* a free-standing (011) film of 8 cation layers cut from polar orthorhombic (Pca21) ZrO2, polar axis c, with 1 × (O replaced by NH) on each face per 38 Å² cell: r2SCAN+rVV10 (remark: not checked against measurements; it may have no barrier to the lower form; only metastable) mean cation Bader charge in cation layer 1 (counted from the polarization's positive face) 2.56 e, mean cation Bader charge in cation layer 2 (counted from the polarization's positive face) 2.65 e, mean cation Bader charge in cation layer 3 (counted from the polarization's positive face) 2.67 e, mean cation Bader charge in cation layer 4 (counted from the polarization's positive face) 2.67 e, mean cation Bader charge in cation layer 5 (counted from the polarization's positive face) 2.67 e, mean cation Bader charge in cation layer 6 (counted from the polarization's positive face) 2.66 e